First-principles data

Li₄Rb₄SeSTe₂ (I4mm, #107); LDA; bulk modulus B0 26 GPa
MgGa2SnAs4 (I-42m); HSE06; bulk modulus B0 62 GPa
Mo₆V (R3̄m, #166); SevenNet-l3i5 (machine-learned potential); bulk modulus B0 257 GPa
CuAgCs₂Cl₆ (I4/mmm, #139); SevenNet-l3i5 (machine-learned potential); bulk modulus B0 14 GPa
CoIr₂Sc (C2/m, #12); PBEsol; bulk modulus B0 236 GPa
KGeO₆I (P312, #149); MACE-MPA-0 (machine-learned potential); bulk modulus B0 49 GPa
Ga₂Zn₂MgBa (P3̄m1, #164); SevenNet-0 (machine-learned potential); bulk modulus B0 40 GPa
Ra₃BaF₈ (Pm3̄m, #221); PBEsol; bulk modulus B0 58 GPa